When gaseous Bi(SH)2 (name: bis(sulfanyl)bismuth) is calculated with G0W0@ωB97X-D3(BJ)//ωB97X-D3(BJ) (remark: not checked against measurements), the binding energy of occupied level 1 (counted from the highest, with levels of like energy grouped) is 7.8 eV, the binding energy of occupied level 2 (counted from the highest, with levels of like energy grouped) is 9.5 eV, the binding energy of occupied level 3 (counted from the highest, with levels of like energy grouped) is 9.7 eV, the binding energy of occupied level 4 (counted from the highest, with levels of like energy grouped) is 10.0 eV, the binding energy of occupied level 5 (counted from the highest, with levels of like energy grouped) is 10.6 eV and the binding energy of occupied level 6 (counted from the highest, with levels of like energy grouped) is 10.9 eV.
We ran G0W0@ωB97X-D3(BJ)//ωB97X-D3(BJ) on gaseous Mo(NtBu)H2 (name: (tert-butylimido)dihydridomolybdenum) (remark: not checked against measurements) and found that its binding energy of occupied level 1 (counted from the highest, with levels of like energy grouped) is 8.4 eV, its binding energy of occupied level 2 (counted from the highest, with levels of like energy grouped) is 8.7 eV, its binding energy of occupied level 3 (counted from the highest, with levels of like energy grouped) is 9.2 eV, its binding energy of occupied level 4 (counted from the highest, with levels of like energy grouped) is 10.7 eV, its binding energy of occupied level 5 (counted from the highest, with levels of like energy grouped) is 11.0 eV and its binding energy of occupied level 6 (counted from the highest, with levels of like energy grouped) is 11.2 eV.
We ran G0W0@ωB97X-D3(BJ)//ωB97X-D3(BJ) on gaseous IrS2 (name: iridium disulfide) (remark: not checked against measurements; spin-contaminated) and found that its binding energy of occupied level 1 (counted from the highest, with levels of like energy grouped) is 8.9 eV, its binding energy of occupied level 2 (counted from the highest, with levels of like energy grouped) is 9.1 eV, its binding energy of occupied level 3 (counted from the highest, with levels of like energy grouped) is 9.2 eV, its binding energy of occupied level 4 (counted from the highest, with levels of like energy grouped) is 9.3 eV, its binding energy of occupied level 5 (counted from the highest, with levels of like energy grouped) is 9.6 eV and its binding energy of occupied level 6 (counted from the highest, with levels of like energy grouped) is 10.1 eV.
We ran G0W0@ωB97X-D3(BJ)//ωB97X-D3(BJ) on gaseous Si(OMe)2(OiPr) (name: isopropoxodimethoxosilicon) (remark: not checked against measurements) and found that its binding energy of occupied level 1 (counted from the highest, with levels of like energy grouped) is 7.9 eV, its binding energy of occupied level 2 (counted from the highest, with levels of like energy grouped) is 10.8 eV, its binding energy of occupied level 3 (counted from the highest, with levels of like energy grouped) is 11.1 eV, its binding energy of occupied level 4 (counted from the highest, with levels of like energy grouped) is 11.5 eV, its binding energy of occupied level 5 (counted from the highest, with levels of like energy grouped) is 11.7 eV and its binding energy of occupied level 6 (counted from the highest, with levels of like energy grouped) is 11.9 eV.